Calculated properties

crystal	system	functional	remark	(0/-1) charge transition level above the VBM of 4H-SiC [eV]	(-1/-2) charge transition level above the VBM of 4H-SiC [eV]
a C vacancy near the interface of SiO2 on 4H-SiC(11-20)	6.9 Å into the 4H-SiC from interface 1, at a site bonded to 4 Si	TASK	one site in one model; a metastable level in HSE06; the same calculation in HSE06 missed its lab check	2.62	2.35